Simulation summary

CaPd12Sn3 [P4/mmm, no. 123], Pb substituting for Sn (site 2 of 2), substitution level 1/6 / DFT (LDA) / density of states N(E) averaged over approximately EF ± 0.4 eV 0.567 states/eV per atom
LaTa2N4 [Cmcm, no. 63], Y substituting for La, substitution level 1/6 / HISS / density of states N(E) averaged over approximately EF ± 0.4 eV 0.121 states/eV per atom
WCr3 [Fm-3m, no. 225], (1 1 0) slab, t_film = 8.2 Å / DFT-PBEsol / nearest-neighbor distance averaged over all atoms 2.426 Å / extent of the slab's atomic coordinates along the surface normal 6.232 Å / min. internuclear distance 2.404 Å
Cu2Al3 [P-3m1], Hf substituting for Cu, 1 in 12 / DFT-r2SCAN / density of states N(E) averaged over approximately EF ± 0.4 eV 0.270 states/eV per atom
orthorhombic beryllium silicon nitride [Pna2_1, no. 33], Nb substituting for Si, substitution level 1/8 / PBEsol+DMFT / maximum dynamically screened moment of a d shell in the paramagnetic state 0.883 Bohr magnetons / highest instantaneous on-site magnetic moment of the d electrons 1.610 Bohr magnetons
Pb6S2Se3Te [P-1], neutral Pb vacancy (next to 2 S, 3 Se and 1 Te), 36-atom cell, from the pure elements / DFT-HSE06 (remark: doubtful: it includes the strain energy of another functional's geometry) / defect formation energy 2.44 eV
NbNi4 [Imma] / HSE12 / density of states N(E) averaged over approximately EF ± 0.2 eV 0.133 states/eV per atom
KNaCd2Sb2 [P-3m1, no. 164], Ba substituting for K, substitution level 1/4 / r²SCAN+D3(BJ)-ATM+SOC (remark: doubtful: it includes the strain energy of another functional's geometry) / substitution energy E_sub -0.99 eV
Cd3Zn3Te3SSe2 [Cm] / PET-OMat-S (machine-learned potential) / atomic volume 28.9 Å³ per atom
V3Rh5 [Amm2, no. 38] / DFT-PBEsol / Debye temperature from elastic constants 485.0 K
RaSrCdSb2 [Cmc2_1, no. 36] / PET-MAD-S 1.6 (machine-learned potential) / K0 33 GPa
NiRhF6 [P312, no. 149], (11-20) slab, t_film = 9.5 Å / DFT-r2SCAN / work function Φ 8.30 eV
ScTi2PtN [I4/mcm, no. 140], (1 0 0) slab, t_film = 5.7 Å / DFT-HSE06 (remark: doubtful: it includes the strain energy of another functional's geometry) / surface energy 2.06 J/m2
VNbO4 [Pbcn, no. 60], (0 1 0) slab, t_film = 17.2 Å / DFT-PBEsol / magnetic moment per atom 0.33 Bohr magnetons per atom
MgCdHg2Se4 [I-42m, no. 121], Zn substituting for Cd, substitution level 1/4 / r²SCAN+D3(BJ) / substitution energy E_sub -0.10 eV
MnFe2Co [P-6m2, no. 187] / SevenNet-l3i5 (machine-learned potential) / ΔHf -0.11 eV atom⁻¹
TaMoB [Cmcm, no. 63], (0 0 1) slab, t_film = 6.3 Å / r²SCAN+rVV10+SOC / work function Φ 3.95 eV
MgSc3Pd2 [P4/mmm], (110) surface, 7.1 Å film / PBEsol+DMFT / maximum dynamically screened moment of a d shell in the paramagnetic state 0.000 Bohr magnetons / highest instantaneous on-site magnetic moment of the d electrons 0.764 Bohr magnetons / quasiparticle mass enhancement 1/Z 1.002
Cu2CdGeS2Te2 [Fmm2, no. 42] / r²SCAN0 / calculated largest energy gap near the Fermi level 1.619 eV / calculated energy gap between occupied and unoccupied states 1.619 eV
Pb2Sn4Se5Te [P3m1, no. 156], In substituting for Sn (site 2 of 4), substitution level 1/12 / DFT-r2SCAN (remark: doubtful) / substitution energy E_sub 0.06 eV
Mg2Sc2Co [I4/mmm], (110) surface, 8.8 Å film / DFT-HSE06 (remark: doubtful) / density of states N(E) averaged over approximately EF ± 0.2 eV 0.416 states/eV per atom
HgZn2SeTe2 [I-4m2, no. 119], neutral Te vacancy defect, 30-atom cell, chemical potentials of the pure elements / DFT (LDA) (remark: doubtful: it includes the strain energy of another functional's geometry) / defect formation energy 1.83 eV
Sr2Pd6Ga [C2/m, no. 12] / PET-OMAD-S (machine-learned potential) / modulus of rigidity (Hill average) 36.08 GPa / VRH Young's modulus 96.58 GPa / maximum phonon frequency at Γ (simulation cell) 251.6 1/cm / ν_VRH 0.338 / longitudinal sound velocity vl (polycrystalline) 4.105 km s⁻¹ / shear sound speed (polycrystalline) 2.029 km s⁻¹
Cu3AsS2Se2 [Fmm2, no. 42], Sn substituting for As, substitution level 1/4 / DFT-PBEsol / density of states N(E) averaged over approximately EF ± 0.4 eV 0.386 states/eV per atom
D019 WCo3 [P6_3/mmc, no. 194], Ti substituting for Co, substitution level 1/18 / PET-OMat-S (machine-learned potential) / substitution energy E_sub 0.65 eV
distrontium iridium tetroxide (Sr2IrO4) [I4/mmm, no. 139] / DFT-r2SCAN / density of states N(E) averaged over approximately EF ± 0.4 eV 0.318 states/eV per atom / spin polarization P close to the Fermi level -38.47 %
LiVO2 [I4_1/amd, no. 141] / DFT-r2SCAN / a 3.990 Å / lattice parameter c 8.530 Å
BaNi3 [R-3m, no. 166], (11-20) slab, t_film = 6.1 Å / DFT-PBEsol / work function Φ 3.25 eV
GeHfO3 [R3m, no. 160], (11-20) slab, t_film = 5.8 Å / DFT-HSE06 / surface energy 0.56 J/m2
V2WSi2 [P4/mbm, no. 127], (1 0 0) slab, t_film = 9.7 Å / DFT-HSE06 / calculated energy gap 0.00 eV
Pd8CuIn2 [C2/m], (100) surface, 20.0 Å film / DFT-r2SCAN / nearest-neighbor distance averaged over all atoms 2.669 Å / extent of the slab's atomic coordinates along the surface normal 18.96 Å / min. internuclear distance 2.611 Å
ordered Mg0.4Cd0.6S [R-3m, no. 166], In substituting for Cd (site 2 of 2), substitution level 1/9 / DFT-PBEsol / substitution energy E_sub 0.24 eV